Simulation summary

Formula, Symmetry, Case, Method, Result, lab value
B₂S₂O₉, "C2, #5", -, r²SCAN+rVV10, D_calc 2.81 g/cm^3; energy above the convex hull of competing phases -56 meV per atom; atomization energy per atom 5.20 eV per atom, -
SrCu₃O₃, "Amm2, #38", -, DFT-r2SCAN, D_calc 4.95 g/cm^3; energy above the convex hull of competing phases 96 meV per atom; atomization energy per atom 4.38 eV per atom; density of states at the Fermi energy 0.03 per eV per atom, -
Ni₂Pd₂Au, "P3̄, #147", -, DFT-r2SCAN, D_calc 12.65 g/cm^3; energy above the convex hull of competing phases 63 meV per atom; atomization energy per atom 4.17 eV per atom; density of states at the Fermi energy 0.86 per eV per atom, -
BiCoMn₂O₆, "P2₁/c, #14", -, r²SCAN+U+rVV10, D_calc 7.20 g/cm^3; energy above the convex hull of competing phases 36 meV per atom; density of states at the Fermi energy 0.03 per eV per atom, -
BiSc3Te6, Pmc21, -, r²SCAN+rVV10, D_calc 5.81 g/cm^3; energy above the convex hull of competing phases 9 meV per atom; atomization energy per atom 4.16 eV per atom, -
TiVZn₄, "F4̄3m, #216", -, DFT-r2SCAN, D_calc 6.91 g/cm^3; energy above the convex hull of competing phases 18 meV per atom; atomization energy per atom 2.73 eV per atom; density of states at the Fermi energy 0.39 per eV per atom, -
Mg3B18C2, R-3m, -, DFT-r2SCAN, D_calc 2.61 g/cm^3; atomization energy per atom 5.78 eV per atom, -
BaPdSc₂O₆, "Cmcm, #63", -, DFT-r2SCAN, D_calc 4.54 g/cm^3; energy above the convex hull of competing phases 78 meV per atom; atomization energy per atom 5.81 eV per atom, -
bismuthinite (Bi₂S₃), -, no spin, r²SCAN+rVV10, D_calc 6.37 g/cm^3; atomization energy per atom 3.30 eV per atom, "Bi2S3 (Pnma): cohesive energy 1393.7 kJ/mol (298 K, enthalpy of atomisation at 298.15 K); Bi2S3 (bismuthinite, Pnma): density 6.88 g/cm³ (single crystal, X-ray density, X-ray diffraction)"
MnScN₂, "P2₁/c, #14", -, DFT-r2SCAN, D_calc 5.04 g/cm^3; energy above the convex hull of competing phases 19 meV per atom; atomization energy per atom 5.57 eV per atom; density of states at the Fermi energy 0.04 per eV per atom, -
Y₉C, "Cmcm, #63", -, DFT-r2SCAN, D_calc 4.41 g/cm^3; energy above the convex hull of competing phases 23 meV per atom; atomization energy per atom 4.57 eV per atom; density of states at the Fermi energy 0.67 per eV per atom, -
Cu₃ScO₃, "Pnna, #52", -, DFT-r2SCAN, D_calc 5.62 g/cm^3; energy above the convex hull of competing phases 59 meV per atom; atomization energy per atom 5.11 eV per atom, -